Calculated properties

Sr3NiN2O in P4/mmm, tetragonal, -0.75% biaxial strain in the (001) plane | DFT-r2SCAN | hole effective mass mh* harmonically averaged over directions 0.963 m0 | highest spin magnetic moment among all atomic sites 1.061 μ_B | ΔE vs. the undeformed cell 1.247 meV/atom | ⟨σ∥⟩ (tension positive) -1.333 GPa
CeAu6Si2 in P4/mmm, tetragonal | DFT-PBEsol (remark: doubtful) | mean density of states in a window of roughly ±0.2 eV centred on EF 1.105 states/eV per atom
NaNbO3 in Pm-3m, at 4 GPa | SCAN0 | calculated energy band gap 4.1 eV [observed: NaNbO3 (cubic perovskite, Pm-3m) at ambient pressure: band gap = 3.29 eV]
Pt2NiIrAl6 in P3m1, trigonal | DFT-PBEsol | mean density of states in a window of roughly ±0.2 eV centred on EF 0.287 states/eV per atom
MgZn2O3 in P3m1, +1.2% uniaxial strain along [11-20] | r²SCAN+D3(BJ) | ΔE vs. the undeformed cell 0.641 meV/atom | uniaxial stress (tension positive) 1.453 GPa
HgZnSSe in P2/m, monoclinic | SOGGA11 | mean density of states in a window of roughly ±0.2 eV centred on EF 0.267 states/eV per atom
IrCu4Ag in P3m1, trigonal | DFT-r2SCAN | incompressibility 175 GPa
Hf2V2SiGe in Cmcm | DFT-r2SCAN | mean density of states in a window of roughly ±0.4 eV centred on EF 0.519 states/eV per atom